Simulation summary

Q: What does DD-PBE0 on HSE06 geometries give for Sn on Si's site next to interstitial Si in diamond cubic Si (space group Fd-3m) (charge +1, spin 1/2, about Cs symmetry, nucleus: Si with 4 Si at 2.35 to 2.44 Å and 1 Sn at 2.68 Å, 2.43 Å from the atom with the most spin, mean of 2 alike) (remark: this charge is never the stable one)?
A: The spin density integrated over the atom's Voronoi cell is 0.038 electrons.

Q: What does HSE06 hybrid DFT give for Zn on Si's site in 4H-SiC (space group P63mc) (4H polytype, charge 0, spin 1, on the hexagonal site of Si, about Cs symmetry, nucleus: Si with 4 C at 1.85 to 1.89 Å, 1.85 Å from the atom with the most spin, mean of 2 alike)?
A: The spin density integrated over the atom's Voronoi cell is 0.004 electrons, the s-orbital spin population in the atom's PAW sphere is -0.002 electrons, the p-projected spin magnetization within the atom's PAW sphere is -0.004 electrons and the d contribution to the site's PAW-sphere spin magnetisation is 0.007 electrons.

Task: estimate the HSE06 hybrid DFT result for interstitial H next to interstitial H in monoclinic HfO2 (space group P21/c) (charge +1, spin 1/2, about C1 symmetry, nucleus: Hf with 7 O at 2.05 to 2.26 Å, 5.64 Å from the atom with the most spin) (remark: this charge is never the stable one).
Answer: spin density integrated over the atom's Voronoi cell 0.009 electrons and d contribution to the site's PAW-sphere spin magnetisation 0.008 electrons

Q: What does DD-PBE0 on HSE06 geometries give for a titanium substitutional on silicon paired with a nitrogen vacancy (Ti_Si–V_N) in β-Si3N4 (space group #176) (charge -2, spin 1/2, on the N site with 3 Si at a mean 1.74 Å, about Cs symmetry, nucleus: Si with 4 N at 1.67 to 1.76 Å, 3.2 Å from the atom with the most spin, mean of 2 alike)?
A: The spin density integrated over the atom's Voronoi cell is 0.001 electrons.